LDA predicts that wurtzite ZnO with Be on 8.33% of the cation sites ((0001) film at +2% biaxial strain, one quasi-random Zn44Be4O48 cell) (remark: not checked against measurements) has a lattice constant a of 3.204 Å and a lattice constant c of 4.979 Å. r2SCAN+rVV10 gives an (010)-oriented 180° domain boundary in polar orthorhombic Hf0.625Zr0.375O2, space group Pca2_1 (tetragonal mode unchanged in sign across the wall, no offset between polar layers, one random occupation of a 216-site cell) a lattice constant a (of a single domain) of 5.246 Å, a lattice constant b (of a single domain) of 5.034 Å and a lattice constant c (of a single domain) of 5.058 Å. LDA gives a (001) superlattice of rutile TiO2 and HfO2 (2 and 2 cation planes in turn, stress-free, space group P-421m, the ideal rutile cell's axes a ≤ b) (remark: not checked against measurements; functionals give different space groups) a lattice constant a of 4.674 Å, a lattice constant b of 4.674 Å, a lattice constant c of 3.060 Å and a volume per formula unit of 33.42 Å³. PBEsol predicts that wurtzite AlN with 8.33% Mg and 8.33% Sn on the cation sublattice (cell and ions relaxed to zero stress, single Al40Mg4Sn4N48 SQS cell) (remark: not checked against measurements) has a lattice constant a of 3.166 Å and a lattice constant c of 5.056 Å. r2SCAN+rVV10 gives rock-salt AlN doped with 33.3 at.% In (cation basis) (cell and ions relaxed to zero stress, single Al32In16N48 SQS cell) (remark: not checked against measurements) a lattice constant a of 4.282 Å. PBEsol gives polar orthorhombic (Pca21) Hf0.5Zr0.5O2 with Ca on 3.12% of the cation sites and compensating vacancies on 1.56% of the O sites ((111) film at -3% biaxial strain, one quasi-random Zr16Hf15CaO63 cell) (remark: not checked against measurements) a lattice constant a of 5.176 Å, a lattice constant b of 4.996 Å and a lattice constant c of 5.036 Å. r2SCAN+rVV10 predicts that Sr-doped polar orthorhombic Hf0.5Zr0.5O2 (Pca2₁) with Sr on 3.12% of cation sites and charge-compensating vacancies on 1.56% of O sites (film orientation (111), -2% biaxial strain, Zr16Hf15SrO63 simulation cell, one quasi-random structure) (remark: not checked against measurements) has a lattice constant a of 5.215 Å, a lattice constant b of 5.012 Å and a lattice constant c of 5.053 Å. r²SCAN predicts that tetragonal Lu2MgGe2 in P4/mbm has a lattice constant a of 7.100 Å and a lattice constant c of 4.138 Å. LDA predicts that Ca/Si co-substituted AlN in the layered hexagonal phase, kept flat, with cation-site fractions of 12.5% and 12.5%, respectively (cell and ions relaxed to zero stress, single Al36Ca6Si6N48 SQS cell) (remark: not checked against measurements) has a lattice constant a of 3.342 Å and a lattice constant c of 4.180 Å. PBEsol gives wurtzite AlN with 25% Zn and 25% Hf on the cation sublattice (cell and ions relaxed to zero stress, single Al24Zn12Hf12N48 SQS cell) (remark: not checked against measurements) a lattice constant a of 3.281 Å and a lattice constant c of 5.044 Å. r2SCAN+rVV10 predicts that Li/V co-substituted AlN in the layered hexagonal phase, kept flat, with cation-site fractions of 4.17% and 4.17%, respectively (cell and ions relaxed to zero stress, single Al44Li2V2N48 SQS cell) (remark: not checked against measurements) has a lattice constant a of 3.292 Å and a lattice constant c of 4.148 Å. PBEsol predicts that rutile TiO2 with 2 Ti replaced by Ga and 2 interstitial lithium in a supercell of 8 formula units (lowest-energy config. found, stress = 0, SG C2, ideal rutile axes, a ≤ b) (remark: not checked against measurements; functionals give different forms of the rutile cell) has a lattice constant a of 4.946 Å, a lattice constant b of 4.973 Å, a lattice constant c of 2.873 Å, a volume per formula unit of 34.98 Å³ and a largest deviation of a cell angle from 90° of 8.2 degrees. PBEsol predicts that zb-AlN:Mg,Sn with Mg on 12.5% and Sn on 12.5% of cation sites (cell and ions relaxed to zero stress, single Al36Mg6Sn6N48 SQS cell) (remark: not checked against measurements) has a lattice constant a of 4.483 Å. PBEsol predicts that CsCl-type ScCd has a lattice constant a of 3.485 Å. Experimentally, ScCd (Pm-3m) has a = 3.513 Å (CsCl type, 298 K). HSE06 gives Ga0.75Sc0.25N (wurtzite), Al content 33.3% of cation sites (cell and ions relaxed to zero stress, single Ga20Al16Sc12N48 SQS cell) (remark: not checked against measurements) a lattice constant a of 3.249 Å and a lattice constant c of 5.113 Å. r2SCAN+rVV10 gives TiO2 in the rutile structure with Ti partially replaced by Mg and Sb (1 and 2, respectively, in 8 formula units) (lowest-energy ordering found, stress-free Imm2 structure, ideal rutile setting with a ≤ b) (remark: not checked against measurements) a lattice constant a of 4.614 Å, a lattice constant b of 4.614 Å, a lattice constant c of 3.019 Å, a volume per formula unit of 32.14 Å³ and a largest deviation of a cell angle from 90° of 0.4 degrees.